{"formula": "MgGaSn", "sg": "P-1", "xc": "DFT-r2SCAN", "calculated Eg^SOC [eV]": 0.00}
{"formula": "CrNb₂Te₆", "sg": "C2/m", "xc": "DFT-HSE06", "calculated band gap Eg [eV]": 0.00}
{"formula": "Sc₅Co₄Zn", "sg": "P4/mmm", "xc": "DFT-r2SCAN", "density of states at the Fermi level [per eV per atom]": 0.42}
{"formula": "CsAg₃S₂", "sg": "C2/m", "xc": "DFT-r2SCAN", "r2SCAN Eg w/o SOC [eV]": 0.75}
{"formula": "La₃Au₄Al₂", "sg": "C2/m", "xc": "DFT-r2SCAN", "density of states at the Fermi level [per eV per atom]": 0.71}
{"formula": "Mg₃Au₃Al₂", "sg": "P6₃/mcm", "xc": "DFT-r2SCAN", "imaginary dielectric function ε2 (interband only) at 3 eV": 9.4, "imaginary dielectric function ε2 (interband only) at 5 eV": 2.8}
{"formula": "Nb3Rh3Ir2", "sg": "Pmmm", "xc": "DFT-r2SCAN", "niobium 4d occupation number per atom": 4.1, "barycentre of the filled part of the Nb 4d band referenced to the Fermi energy [eV]": -2.94, "rhodium 4d occupation number per atom": 8.2, "barycentre of the filled part of the Rh 4d band referenced to the Fermi energy [eV]": -3.10, "iridium 5d occupation number per atom": 7.9, "barycentre of the filled part of the Ir 5d band referenced to the Fermi energy [eV]": -3.30}
{"formula": "EuCoGe₃", "sg": "I4mm", "xc": "DFT-r2SCAN", "nearest-neighbour Co–Ge distance [angstrom]": 2.26, "nearest-neighbour Eu–Ge distance [angstrom]": 3.11}
{"formula": "CaMgSb₂", "sg": "Pnma", "xc": "r²SCAN+rVV10", "modulus of rigidity [GPa]": 29.0, "Young's modulus (Y) [GPa]": 69.9, "negative ratio of transverse to axial strain": 0.20, "density [g/cm^3]": 4.64, "bulk modulus −V(∂P/∂V) [GPa]": 38.7, "universal anisotropy index A^U": 0.22}
{"formula": "C8H12HgN2S2", "sg": "C2/c", "xc": "r²SCAN+rVV10 shifted to the HSE06 gap", "optical absorption edge at 1 μm⁻¹ (direct transitions only) [eV]": 3.16, "calculated energy difference ΔE (absorption onset minus band gap) [eV]": 0.01, "optical absorption edge at 10 μm⁻¹ (direct transitions only) [eV]": 3.20, "direct-transition absorption coefficient α(589 nm) [per μm]": 0.00, "ideal solar conversion efficiency of a 0.5 micron thick PV cell without phonon-assisted absorption [%]": 3.1}
{"formula": "perovskite BaZrS₃", "xc": "r²SCAN+rVV10", "bulk/shear modulus ratio": 2.15, "longitudinal sound velocity [km/s]": 5.41, "vt [km/s]": 2.90, "mean sound velocity vm [km/s]": 3.24, "Debye characteristic temperature [K]": 330, "theoretical minimum κL [W/m-K]": 0.73}
{"formula": "La₂MnPt₃Ga₄", "sg": "P4̄m2", "xc": "DFT-r2SCAN", "average La Bader charge [e]": 1.63, "average Mn Bader charge [e]": 0.48, "average Pt Bader charge [e]": -1.48, "average Ga Bader charge [e]": 0.18}
{"formula": "BaPuV₂O₈", "sg": "C2/m", "xc": "r²SCAN+U", "average Ba Bader charge [e]": 1.70, "average Pu Bader charge [e]": 2.60, "average V Bader charge [e]": 2.28, "average O Bader charge [e]": -1.11}
{"formula": "LiCeClF4", "sg": "C2/m", "xc": "DFT-r2SCAN", "r2SCAN Eg w/o SOC [eV]": 1.29}
{"formula": "Ca₃Ta₂O₈", "sg": "I4₁/a", "xc": "r²SCAN shifted to the HSE06 gap", "long-wavelength index of refraction": 1.94, "electronic dielectric constant": 3.77, "n at 589 nm": 1.98, "long-wavelength refractive-index anisotropy": 0.005, "birefringence at 589 nm": 0.005, "Abbe value": 39}
{"formula": "Cs₂Na₂BaF₇", "sg": "C2/m", "xc": "DFT-r2SCAN", "current spin polarization [%]": -60}